When MnFeGe₂ (P4/mmm, tetragonal) (-2.25% biaxial (100) strain at constant perpendicular cell length) is calculated with DFT-r2SCAN (remark: doubtful: this method may have relaxed the cell to another structure than the given one), the net magnetic moment is 1.03 μB per atom.
When CoNiPt₂ (P6̄m2, hexagonal) is calculated with AM05, the net magnetic moment is 0.82 μB per atom.
We ran DFT-HSE06 on NbMnNi₂ (I4/mmm, tetragonal) (120° magnetic spiral) and found that its net magnetic moment is 0.00 μB per atom.
When Fe4Al3Ge (P4/mmm) is calculated with DFT-HSE06 (remark: doubtful: the cells may be in different spin or electronic states, so their differences needn't come from the stated change), the net magnetic moment is 0.24 μB per atom.